Simulation summary

Au3 Cs1 S2 in P-3m1 | DFT-PBE | formation enthalpy -0.5 eV/atom
ReTe2 in R3m, at 1.5 GPa | rev-vdW-DF2 | DOS(EF) 0.851 states/eV per atom | average Fermi velocity 2.404 10⁵ m/s
GeSc2Te4, sheet, +0.8% uniaxial strain along a shortest lattice vector | DFT-PBEsol | electron affinity χ 4.6 eV
Mg1 O2 Pd1 in R-3m | DFT (r2SCAN) | cell volume per atom 10 Å^3/atom
Ga6 La1 in Pm-3m | WC | cell volume per atom 29 Å^3/atom
PbLaAlO4 in I4mm | DFT (r2SCAN) | hole effective mass (harmonic mean over directions) 0.644 m0
Ga2AlAs3 in P3m1 | PBEsol+D3(BJ) | compression modulus 74 GPa
ScSbS3, sheet | DFT-PBE | hole effective mass (harmonic mean over directions) 0.477 m0
S2 Se1 in C2, ordered, space group C2, 33% unlike pairs | DFT (LDA) | formation enthalpy -0.1 eV/atom
MoSSe in P-3m1 | DFT (r2SCAN) | calculated minimum direct energy gap 1.681 eV
Ba3 Se1 Te2 in P-6m2, ordered, space group P-6m2, 19% unlike pairs | PET-OMat-S (machine-learned potential) | formation enthalpy -1.8 eV/atom
N2 Si1 Zn1 in R-3m | PET-OMat-S (machine-learned potential) | cell volume per atom 9 Å^3/atom